Computed values

N penetration into hexagonal MoSi2 through its Si-terminated (10-11) surface, N coverage 9.8 nm⁻² (7 per cell), least strongly bound atom, lowest-energy adsorption site → lowest-energy subsurface site (depth ≤ 2.15 Å), others stay on the surface by rev-vdW-DF2 (remark: not checked against measurements; the layer reconstructs the surface, and other reconstructions may be lower; a whole plane shifted sideways, so it may depend on the slab's size; the highest saddle may be that of a move along the surface; rough, as the saddle is mainly a motion of other atoms) → zero-point correction to the barrier -0.03 eV, rate prefactor (300 °C) 7.8e+12 s⁻¹